DFT results

Dissolved Zn in TiSi2 in Fddd (rich limits set by the pure elements or spontaneous vacancies, ignoring other compounds) was studied in optB86b-vdW on r²SCAN geometries (remark: the same calculation in r2SCAN missed its lab check), where its equilibrium activation energy Q for diffusion via Si vacancies in the Ti-rich limit, measured from its lowest-energy site equals 2.34 eV and its activation energy for Si-vacancy-mediated diffusion at equilibrium under Si-rich conditions, referenced to the most stable site equals 3.17 eV.

Dissolved Li in CoSi2 in Fm-3m (rich limits set by the pure elements or spontaneous vacancies, ignoring other compounds) was studied in RPBE on r²SCAN geometries (remark: the same calculation in r2SCAN missed its lab check; this route is in doubt), where its equilibrium activation energy Q for diffusion via Si vacancies in the Co-rich limit, measured from its lowest-energy site equals 3.53 eV and its activation energy for Si-vacancy-mediated diffusion at equilibrium under Si-rich conditions, referenced to the most stable site equals 4.76 eV.

Within optB86b-vdW on r²SCAN geometries, dissolved Al in NiSi in Pnma (rich limits set by the pure elements or spontaneous vacancies, ignoring other compounds) (remark: the same calculation in r2SCAN missed its lab check; this route is in doubt) is found to have an equilibrium activation energy Q for diffusion via Si vacancies in the Ni-rich limit, measured from its lowest-energy site of 2.24 eV and an activation energy for Si-vacancy-mediated diffusion at equilibrium under Si-rich conditions, referenced to the most stable site of 3.22 eV.

Within r2SCAN, dissolved Li in WSi2 in I4/mmm (rich limits set by the pure elements or spontaneous vacancies, ignoring other compounds) (remark: this method missed its lab check; may not be converged with the cell's size; this route is in doubt) is found to have an equilibrium activation energy Q for diffusion via Si vacancies in the W-rich limit, measured from its lowest-energy site of 2.57 eV and an activation energy for Si-vacancy-mediated diffusion at equilibrium under Si-rich conditions, referenced to the most stable site of 3.03 eV.